According to DFT-r2SCAN, Y2ZrZn (P4/mmm) has a mean Bader charge (Y) of 1.22 e, a mean Bader charge (Zr) of -0.98 e and a mean Bader charge (Zn) of -1.45 e.

According to DFT-r2SCAN, Y3ScMg6 (#11) has a mean Bader charge (Y) of 0.96 e, a mean Bader charge (Sc) of 0.82 e and a mean Bader charge (Mg) of -0.62 e.

According to DFT-r2SCAN, Sc3Cu (#71) has a mean Bader charge (Cu) of -2.27 e.

According to r2SCAN+U, MnScWO6 (#102) has a mean Bader charge (Mn) of 1.90 e, a mean Bader charge (Sc) of 2.14 e, a mean Bader charge (W) of 3.22 e and a mean Bader charge (O) of -1.21 e.

At the r2SCAN+U level, Ce2OCl3 (#12) shows a mean Bader charge (Ce) of 1.82 e, a mean Bader charge (O) of -1.38 e and a mean Bader charge (Cl) of -0.76 e.

According to DFT-r2SCAN, La8RhIr5 (#82) has a mean Bader charge (La) of 1.33 e, a mean Bader charge (Rh) of -1.59 e and a mean Bader charge (Ir) of -1.82 e.

At the DFT-r2SCAN level, Bi6WO12 (#148) shows a mean Bader charge (Bi) of 1.96 e, a mean Bader charge (W) of 3.14 e and a mean Bader charge (O) of -1.24 e.

At the DFT-r2SCAN level, MoSb2O6 (P-1) shows a mean Bader charge (Mo) of 2.84 e, a mean Bader charge (Sb) of 2.03 e and a mean Bader charge (O) of -1.15 e.

At the DFT-r2SCAN level, La3Cu2In7 (#65) shows a mean Bader charge (La) of 1.40 e, a mean Bader charge (Cu) of -0.58 e and a mean Bader charge (In) of -0.43 e.

At the r2SCAN+rVV10 level, C4H8O2S2 (#14) shows a mean Bader charge (C) of -0.16 e, a mean Bader charge (H) of 0.10 e, a mean Bader charge (O) of -1.34 e and a mean Bader charge (S) of 1.26 e.

At the r2SCAN+U level, MoSi2O6 (#15) shows a mean Bader charge (Mo) of 2.45 e, a mean Bader charge (Si) of 3.35 e and a mean Bader charge (O) of -1.52 e.

According to DFT-r2SCAN, Na4BrCl3 (Pm-3m) has a mean Bader charge (Na) of 0.88 e, a mean Bader charge (Br) of -0.86 e and a mean Bader charge (Cl) of -0.89 e.

At the DFT-r2SCAN level, SrLaAl (#63) shows a mean Bader charge (Sr) of 0.54 e, a mean Bader charge (La) of 0.79 e and a mean Bader charge (Al) of -1.33 e.

At the DFT-r2SCAN level, La3Zn2As6 (C2/m) shows a mean Bader charge (La) of 1.63 e, a mean Bader charge (Zn) of 0.44 e and a mean Bader charge (As) of -0.96 e.

According to DFT-r2SCAN, Ca2MnNi4As3 (#115) has a mean Bader charge (Ca) of 1.39 e, a mean Bader charge (Mn) of 0.57 e, a mean Bader charge (Ni) of -0.27 e and a mean Bader charge (As) of -0.76 e.

At the DFT-r2SCAN level, Y5PdCu4 (#123) shows a mean Bader charge (Y) of 1.54 e, a mean Bader charge (Pd) of -1.70 e and a mean Bader charge (Cu) of -1.50 e.

According to r2SCAN+U, 6H-perovskite Ba3NiRu2O9 has a mean Bader charge (Ba) of 1.62 e, a mean Bader charge (Ni) of 1.41 e, a mean Bader charge (Ru) of 2.01 e and a mean Bader charge (O) of -1.14 e.

According to DFT-r2SCAN, La5Sn3I (P63/mcm) has a mean Bader charge (La) of 1.28 e, a mean Bader charge (Sn) of -1.86 e and a mean Bader charge (I) of -0.83 e.

At the DFT-r2SCAN level, LaPd4In2Sn (#166) shows a mean Bader charge (La) of 1.60 e, a mean Bader charge (Pd) of -0.77 e, a mean Bader charge (In) of 0.41 e and a mean Bader charge (Sn) of 0.64 e.

According to DFT-r2SCAN, Ba2Pd4Ge3Bi (#115) has a mean Bader charge (Ba) of 1.29 e, a mean Bader charge (Pd) of -0.61 e, a mean Bader charge (Ge) of -0.06 e and a mean Bader charge (Bi) of 0.03 e.

At the DFT-r2SCAN level, Ti3Nb3Ge2Si (#189) shows a mean Bader charge (Ti) of 1.15 e, a mean Bader charge (Nb) of 0.59 e, a mean Bader charge (Ge) of -1.63 e and a mean Bader charge (Si) of -1.97 e.

According to DFT-r2SCAN, TaCuAu (#187) has a mean Bader charge (Ta) of 1.16 e, a mean Bader charge (Cu) of -0.18 e and a mean Bader charge (Au) of -0.99 e.

According to DFT-r2SCAN, V6W5Ru (#71) has a mean Bader charge (V) of 0.80 e, a mean Bader charge (W) of -0.70 e and a mean Bader charge (Ru) of -1.29 e.

At the DFT-r2SCAN level, LaCoNi2 (#160) shows a mean Bader charge (La) of 1.40 e, a mean Bader charge (Co) of -0.33 e and a mean Bader charge (Ni) of -0.54 e.

According to r2SCAN+U, BaMgNiF6 (#163) has a mean Bader charge (Ba) of 1.77 e, a mean Bader charge (Mg) of 1.79 e, a mean Bader charge (Ni) of 1.48 e and a mean Bader charge (F) of -0.84 e.

At the DFT-r2SCAN level, Ti2N (P-3m1) shows a mean Bader charge (Ti) of 0.94 e and a mean Bader charge (N) of -1.87 e.

At the DFT-r2SCAN level, BaNiCuSi (P-3m1) shows a mean Bader charge (Ba) of 1.16 e, a mean Bader charge (Ni) of -0.49 e, a mean Bader charge (Cu) of -0.32 e and a mean Bader charge (Si) of -0.35 e.

According to DFT-r2SCAN, Pr5Si2O8(SeO3)3F (P-1) has a mean Bader charge (Pr) of 2.33 e, a mean Bader charge (Si) of 3.30 e, a mean Bader charge (Se) of 2.07 e, a mean Bader charge (O) of -1.39 e and a mean Bader charge (F) of -0.82 e.

At the r2SCAN+U level, Tl6PuBr8 (P-31m) shows a mean Bader charge (Tl) of 0.67 e, a mean Bader charge (Pu) of 1.54 e and a mean Bader charge (Br) of -0.70 e.

At the DFT-r2SCAN level, La3OsO8 (P-1) shows a mean Bader charge (La) of 2.18 e, a mean Bader charge (Os) of 2.75 e and a mean Bader charge (O) of -1.16 e.

According to DFT-r2SCAN, BaCa2Si6 (Immm) has a mean Bader charge (Ba) of 1.34 e, a mean Bader charge (Ca) of 1.30 e and a mean Bader charge (Si) of -0.66 e.

According to r2SCAN+rVV10, K2In2SnSe6 (#12) has a mean Bader charge (K) of 0.81 e, a mean Bader charge (In) of 1.27 e, a mean Bader charge (Sn) of 1.42 e and a mean Bader charge (Se) of -0.93 e.